Simulation summary

| crystal | space group | case | theory | remark | result |
|---|---|---|---|---|---|
| Si-I | - | substitutional nitrogen atom adjacent to a substitutional boron atom, -1 charge state, S = 1/2, near-C3v symmetry | r2SCAN on HSE06 geometries | sensitive to the k-mesh | net unpaired spin on all boron atoms combined 0.40 electrons; net unpaired spin on all nitrogen atoms combined 0.03 electrons; net unpaired spin on all silicon atoms combined 0.57 electrons |
| reaction of adsorbed Al(CH₃)₃ with adsorbed MoCl₄ to form adsorbed Al(CH₃)₃Cl and MoCl₃ on Mo(110) | - | - | optB88-vdW//rev-vdW-DF2 | this method puts whole depositions too far uphill; a pose with a barely broken bond is lower | energy change of the surface reaction, each species adsorbed on its own 1.27 eV |
| (101) face of α-cristobalite (SiO₂) bearing 4.9 NH₂ groups per square nanometer | - | reaction N-H* + MoCl5 → N-MoCl4* + HCl, supercell area 1.63 nm², p_gas = 10 Pa | transition-state theory on rev-vdW-DF2//r2SCAN+rVV10 | this method missed its lab check on sticking probabilities; the adsorbed by-product has given its proton to another atom; the slab has a lower form; the surface is metastable, as it has a lower form | log10 kr (reverse reaction, kr in s⁻¹) at 250 °C 10.6 |
| monoclinic HfO₂ | P2₁/c | oxygen-site vacancy, charge +1, spin 1/2, on the O site with 3 Hf at a mean 2.08 Å, about C1 symmetry, nucleus: O with 3 Hf at 2.05 to 2.11 Å, 3.65 Å from the atom with the most spin | r2SCAN on HSE06 geometries | in a test radical the isotropic part was over 25% off the all-electron value | isotropic part of the ¹⁷O hyperfine tensor -12.0 MHz; ¹⁷O dipolar hyperfine coupling T (A∥ = a_iso + 2T) -3.36 MHz |
| amorphous InGaZnO4 (cooled at 270 K/ps) | - | Ga atom (with a share of the trapped electrons; neighbours O at 1.88, 1.88 and 1.93 Å; nearest metal In at 2.64 Å; 2.56 Å from the defect) at interstitial H (charge -1; as a hydroxyl; nearest metals Zn at 2.4 Å, Zn at 2.4 Å, In at 2.5 Å, Ga at 2.6 Å and In at 2.6 Å) | HSE06 on r2SCAN geometries | such values missed their lab check; a learned potential made the glass; metals trap two of the electrons, and in HSE06 such forms are almost never as stable as charge +1; the sign means little, as η is near 1 | nuclear quadrupole coupling constant C_Q of ⁷¹Ga 9.0 MHz; asymmetry parameter of the nuclear quadrupole interaction 0.76 |
| surface-bound C₂H₅ on PtSi (011) in the b < a < c axis setting, Si-terminated | - | - | RPBE//rev-vdW-DF2 | the same calculation in rev-vdW-DF2 missed its lab check | E_form using CH₄ gas and H₂ gas as references 0.64 eV |
| a-InGaZnO (In:Ga:Zn = 5:1:6) | - | In atom (bonded to 6 O; 2.65 Å from the defect) at interstitial H (charge -1; as H on metal; nearest metals Zn at 1.7 Å, Zn at 1.8 Å, In at 2.6 Å, In at 2.9 Å and Ga at 3.0 Å) | LAK on r2SCAN geometries | such values missed their lab check, which had only other elements; a learned potential made the glass; usually not the lowest form at this charge | C_Q(¹¹⁵In) 268 MHz |
| 4H-SiC | P63mc | Ta on C's site, 4H polytype, quasi-cubic (k) C site, charge +1, Ta relaxed off the site, no free-carrier scattering, averaged over directions | HSE06 (partly with r2SCAN force constants) + T-matrix and Boltzmann transport | the same calculation in r2SCAN missed its lab check on dopants that give free carriers; the defect's scattering is probably a little low; rough, as it's largely extrapolated to long waves; from a small supercell, whose images affect the defect strongly | κph (T = 300 K, n_def = 1 × 10²¹ cm⁻³) 30.8 W m⁻¹ K⁻¹ |